compound, method, remark, log10 of the forward rate constant in s⁻¹ (200 °C), log10 of the forward rate constant in s⁻¹ (300 °C), log10 of the forward rate constant in s⁻¹ (400 °C), "log10 of the backward rate constant in s⁻¹ (300 °C, per site at unit coverages)"
dissociation of adsorbed CH3CH2CH2 into adsorbed CH3CHCH2 and H on Rh(100), harmonic transition-state theory on rev-vdW-DF2, this method missed its lab check on barriers, 10.6, 11.0, 11.3, 5.9